Simulation summary

1. SnPd5As2 (space group Immm, no. 71): GGA-PBEsol ρ 10.03 g/cm3, mean nearest-neighbour (NN) spacing 2.510 Å, unit-cell parameter a 3.876 Å, b-axis lattice constant 5.695 Å, unit-cell edge length c 12.02 Å, mean nearest-neighbour (NN) distance of palladium for a coordination number of 9 2.750 Å